DFT results

formula; symmetry; functional; remark; result; lab value
SrAl2As2; R-3m; r²SCAN+rVV10; -; "hole mass in the heaviest direction 0.50 mₑ; holes' distance to the next band at their edge 1.61 eV; electrons' least distance to the next band, among the states near their edge 0.58 eV; holes' least distance to the next band, among the states near their edge 1.52 eV; mean mass of the heavier carrier 0.34 mₑ; contrast between the electrons' and the holes' directions 40.5"; -
RbFeSe2; C2/c; r²SCAN+rVV10; -; "hole mass in the heaviest direction 4.74 mₑ; holes' distance to the next band at their edge 0.37 eV; electrons' least distance to the next band, among the states near their edge 0.03 eV; holes' least distance to the next band, among the states near their edge 0.26 eV"; -
beta-copper(I) iodide; P-3m1; r²SCAN+rVV10; -; "hole mass in the heaviest direction 2.99 mₑ; holes' distance to the next band at their edge 0.00 eV; electrons' least distance to the next band, among the states near their edge 1.33 eV; holes' least distance to the next band, among the states near their edge 0.00 eV"; CuI (γ, F-43m): hole mass = 1.4 m_e
AlGe2Se; P-3m1; r²SCAN+rVV10; or more; hole mass in the heaviest direction 50 mₑ; -
SrNb2O4; Pbcm; r²SCAN; -; "hole mass in the heaviest direction 0.82 mₑ; holes' distance to the next band at their edge 0.55 eV; electrons' least distance to the next band, among the states near their edge 0.27 eV; holes' least distance to the next band, among the states near their edge 0.35 eV; distance from the electrons' edge to the other spin's 0.00 eV; distance from the holes' edge to the other spin's 0.00 eV"; -
CaGeO3 wollastonite; P-1; r²SCAN; or more; hole mass in the heaviest direction 50 mₑ; -
HgAl2O4; Fd-3m; r²SCAN; -; "hole mass in the heaviest direction 1.16 mₑ; holes' distance to the next band at their edge 0.00 eV; electrons' least distance to the next band, among the states near their edge 2.92 eV; holes' least distance to the next band, among the states near their edge 0.00 eV"; -
LiSrAs; Pnma; r²SCAN; -; "hole mass in the heaviest direction 0.99 mₑ; holes' distance to the next band at their edge 0.11 eV; electrons' least distance to the next band, among the states near their edge 0.42 eV; holes' least distance to the next band, among the states near their edge 0.04 eV; mean mass of the heavier carrier in r2SCAN 0.50 mₑ"; -
Li2PbSiO4; I-42m; r²SCAN; -; "hole mass in the heaviest direction 1.99 mₑ; holes' distance to the next band at their edge 1.43 eV; electrons' least distance to the next band, among the states near their edge 1.02 eV; holes' least distance to the next band, among the states near their edge 1.29 eV; distance from the electrons' edge to the other spin's 0.00 eV; distance from the holes' edge to the other spin's 0.00 eV"; -
CaMnZnP2; P2/m; r²SCAN; -; "hole mass in the heaviest direction 2.63 mₑ; holes' distance to the next band at their edge 0.11 eV; electrons' least distance to the next band, among the states near their edge 0.00 eV; holes' least distance to the next band, among the states near their edge 0.03 eV"; -
germanium nitride; I-43d; GGA-PBEsol; -; "hole mass in the heaviest direction 1.84 mₑ; density-of-states mass of the holes 23.38 mₑ; holes' distance to the next band at their edge 0.62 eV; holes' least distance to the next band, among the states near their edge 0.00 eV"; -
mercuric iodide; P-3m1; r²SCAN+rVV10; -; "hole mass in the heaviest direction 2.18 mₑ; holes' distance to the next band at their edge 0.00 eV; electrons' least distance to the next band, among the states near their edge 3.52 eV; holes' least distance to the next band, among the states near their edge 0.00 eV; mean electron mass within the layers 0.42 mₑ"; HgI2 (phase not stated): hole mass = 1.55 m_e (along c, polaron mass, at 5 K or lower, cyclotron resonance)
YSc2Se3Cl3; P-1; r²SCAN+rVV10; or more; hole mass in the heaviest direction 50 mₑ; -
thallium tellurite; P-3m1; r²SCAN; -; "hole mass in the heaviest direction 3.97 mₑ; density-of-states mass of the holes 2.95 mₑ; holes' distance to the next band at their edge 1.03 eV; holes' least distance to the next band, among the states near their edge 0.51 eV"; -
ordered Mg0.5Zn0.5SiO3; C2/c; r²SCAN; -; "hole mass in the heaviest direction 11.38 mₑ; holes' distance to the next band at their edge 0.39 eV; electrons' least distance to the next band, among the states near their edge 3.22 eV; holes' least distance to the next band, among the states near their edge 0.09 eV; distance from the electrons' edge to the other spin's 0.00 eV; distance from the holes' edge to the other spin's 0.00 eV"; -
TlLaCd3Se5; R3m; r²SCAN+rVV10; -; "hole mass in the heaviest direction 1.17 mₑ; holes' distance to the next band at their edge 0.50 eV; electrons' least distance to the next band, among the states near their edge 0.66 eV; holes' least distance to the next band, among the states near their edge 0.32 eV; distance from the electrons' edge to the other spin's 0.00 eV; distance from the holes' edge to the other spin's 0.00 eV"; -
Sr2CaMgSn2; P4_2/nmc; r²SCAN+rVV10; -; "hole mass in the heaviest direction 7.01 mₑ; holes' distance to the next band at their edge 0.00 eV; electrons' least distance to the next band, among the states near their edge 0.00 eV; holes' least distance to the next band, among the states near their edge 0.00 eV; mean mass of the heavier carrier 0.41 mₑ; contrast between the electrons' and the holes' directions 10.5"; -
CrTeI; I4_1md; r²SCAN+rVV10; -; "hole mass in the heaviest direction 1.20 mₑ; holes' distance to the next band at their edge 0.00 eV; electrons' least distance to the next band, among the states near their edge 0.00 eV; holes' least distance to the next band, among the states near their edge 0.00 eV"; -
chalcopyrite magnesium silicon nitride; -; r²SCAN; -; "hole mass in the heaviest direction 1.92 mₑ; holes' distance to the next band at their edge 0.66 eV; electrons' least distance to the next band, among the states near their edge 0.85 eV; holes' least distance to the next band, among the states near their edge 0.19 eV; distance from the electrons' edge to the other spin's 0.00 eV; distance from the holes' edge to the other spin's 0.00 eV"; -
Cs2AgSnCl5; Ima2; r²SCAN; -; "hole mass in the heaviest direction 0.85 mₑ; holes' distance to the next band at their edge 0.22 eV; electrons' least distance to the next band, among the states near their edge 0.11 eV; holes' least distance to the next band, among the states near their edge 0.12 eV; distance from the electrons' edge to the other spin's 0.00 eV; distance from the holes' edge to the other spin's 0.00 eV"; -
Mn2SnS3; P-3m1; r²SCAN+rVV10; -; "hole mass in the heaviest direction 0.89 mₑ; holes' distance to the next band at their edge 1.07 eV; electrons' least distance to the next band, among the states near their edge 0.08 eV; holes' least distance to the next band, among the states near their edge 0.94 eV"; -
AcSbO4; I4_1/a; r²SCAN; -; "hole mass in the heaviest direction 8.10 mₑ; holes' distance to the next band at their edge 0.00 eV; electrons' least distance to the next band, among the states near their edge 1.97 eV; holes' least distance to the next band, among the states near their edge 0.00 eV"; -
AlGePo; R-3m; r²SCAN+rVV10; -; "hole mass in the heaviest direction 0.85 mₑ; holes' distance to the next band at their edge 0.68 eV; electrons' least distance to the next band, among the states near their edge 0.92 eV; holes' least distance to the next band, among the states near their edge 0.59 eV; mean mass of the heavier carrier 0.22 mₑ; contrast between the electrons' and the holes' directions 22.0"; -
HfSn2S6; P-3m1; r²SCAN+rVV10; -; "hole mass in the heaviest direction 1.89 mₑ; holes' distance to the next band at their edge 0.46 eV; electrons' least distance to the next band, among the states near their edge 0.12 eV; holes' least distance to the next band, among the states near their edge 0.00 eV"; -